First-principles data

AgLaTe [P4/nmm] (+1.5% uniaxial strain along [100]) was studied in DFT-r2SCAN, where its cell length c equals 8.928 angstrom, its crystal density equals 6.948 g/cm³, its mean nearest-neighbour (NN) spacing equals 3.224 angstrom, its shortest bond length from La to its first coordination sphere equals 3.253 angstrom, its maximum distance from La to its first-shell neighbors equals 3.338 angstrom and its mean transverse strain ε_trans equals -0.576 %.
Within DFT-r2SCAN, Cd6PtPdSr2 [Amm2] (remark: doubtful: two programs disagree under PBEsol) is found to have a cell length c of 12.75 angstrom.
CsSr2O6I [R3] was studied in DFT-PBEsol, where its cell length c equals 16.58 angstrom, its crystal density equals 4.962 g/cm³ and its average nearest-neighbor distance around Sr (CN = 6) equals 2.526 angstrom.
Within DFT-r2SCAN, NiPdZn2As2 [P-4m2] (+0.75% uniaxial strain along [100]) is found to have a cell length c of 5.996 angstrom, a crystal density of 7.663 g/cm³, a mean nearest-neighbour (NN) spacing of 2.449 angstrom, a shortest bond length from Ni to its first coordination sphere of 2.410 angstrom and a maximum distance from Ni to its first-shell neighbors of 2.448 angstrom.
LiCsO2Cl [Cm] was studied in DFT-r2SCAN (remark: doubtful: two programs disagree under PBEsol), where its cell length c equals 8.066 angstrom.
Within r²SCAN+rVV10, PbP [R3m] (remark: doubtful) is found to have a cell length c of 23.40 angstrom.
Within DFT-HSE06, ZnCd3SeTe3 [R3m] (-0.75% biaxial strain in the (10-10) plane) is found to have a cell length c of 43.78 angstrom, a crystal density of 5.638 g/cm³, a mean nearest-neighbour (NN) spacing of 2.690 angstrom, a shortest bond length from Cd to its first coordination sphere of 2.703 angstrom, a maximum distance from Cd to its first-shell neighbors of 2.825 angstrom and a perpendicular strain ε_⊥ along the (10-10) normal of 0.703 %.
trigonal selenium [P3_121] (-0.75% biaxial strain in the (10-10) plane) was studied in HSE06+D3, where its cell length c equals 4.863 angstrom, its crystal density equals 4.447 g/cm³, its mean nearest-neighbour (NN) spacing equals 2.346 angstrom, its shortest bond length from Se to its first coordination sphere equals 2.346 angstrom and its maximum distance from Se to its first-shell neighbors equals 2.347 angstrom. Experimentally, unstrained Se (gray, hexagonal, P3121) has a = 4.364, c = 4.959 Å. Experimentally, unstrained Se (hexagonal-rhombohedral (grey, metallic), P3121) has a density of 4.82 g/cm³.
Within DFT-r2SCAN, K2NiF4-type dicalcium silicate (+1% biaxial strain in the (100) plane) is found to have a cell length c of 11.76 angstrom, a crystal density of 3.814 g/cm³, a mean nearest-neighbour (NN) spacing of 1.952 angstrom, a shortest bond length from Si to its first coordination sphere of 1.771 angstrom, a maximum distance from Si to its first-shell neighbors of 1.818 angstrom and a perpendicular strain ε_⊥ along the (100) normal of -0.698 %. When Ca2SiO4 (K2NiF4 type, I4/mmm) is measured, a = 3.564, c = 11.66 Å (synthesized at 22-26 GPa, powder X-ray diffraction). When unstrained Ca2SiO4 (monoclinic (belite), P21/c) is measured, the density is 3.28 g/cm³.
TeSeO4 [Ima2] was studied in DFT-HSE06 (remark: doubtful: two programs disagree under PBEsol), where its cell length c equals 4.545 angstrom.
Within DFT-r2SCAN, ZnMg4O5 [I4/m] (+0.5% biaxial strain in the (100) plane) is found to have a cell length c of 4.229 angstrom, a crystal density of 4.284 g/cm³, a mean nearest-neighbour (NN) spacing of 2.089 angstrom, a shortest bond length from Zn to its first coordination sphere of 2.115 angstrom, a maximum distance from Zn to its first-shell neighbors of 2.152 angstrom and a perpendicular strain ε_⊥ along the (100) normal of -0.326 %.
Within DFT-r2SCAN, Mg2Ag2Sr3P4 [P-3m1] (+1% biaxial strain in the (10-10) plane) is found to have a cell length c of 15.73 angstrom, a crystal density of 4.147 g/cm³, a mean nearest-neighbour (NN) spacing of 2.744 angstrom, a shortest bond length from Sr to its first coordination sphere of 3.166 angstrom, a maximum distance from Sr to its first-shell neighbors of 3.705 angstrom and a perpendicular strain ε_⊥ along the (10-10) normal of -0.526 %.
Pb3Sn2Se2Te3 [R3m] (-2.4% uniaxial strain along [1-100]) was studied in DFT-r2SCAN, where its cell length c equals 55.30 angstrom, its crystal density equals 7.415 g/cm³, its mean nearest-neighbour (NN) spacing equals 3.095 angstrom, its shortest bond length from Se to its first coordination sphere equals 2.980 angstrom and its maximum distance from Se to its first-shell neighbors equals 3.121 angstrom.
GaAgZr4 [I422] (-2.4% uniaxial strain along [100]) was studied in DFT-r2SCAN, where its cell length c equals 5.264 angstrom, its crystal density equals 7.258 g/cm³, its mean nearest-neighbour (NN) spacing equals 2.817 angstrom, its shortest bond length from Ag to its first coordination sphere equals 2.632 angstrom, its maximum distance from Ag to its first-shell neighbors equals 2.933 angstrom and its mean transverse strain ε_trans equals 0.992 %.
InScLaN3 [Imm2] was studied in DFT-HSE06 (remark: doubtful: two programs disagree under PBEsol), where its cell length c equals 11.33 angstrom.
InCrO2 [R-3m] (+1% biaxial strain in the (11-20) plane) was studied in DFT-r2SCAN, where its cell length c equals 19.69 angstrom, its crystal density equals 6.425 g/cm³, its mean nearest-neighbour (NN) spacing equals 2.071 angstrom, its shortest bond length from In to its first coordination sphere equals 2.276 angstrom, its maximum distance from In to its first-shell neighbors equals 2.276 angstrom and its perpendicular strain ε_⊥ along the (11-20) normal equals -0.542 %.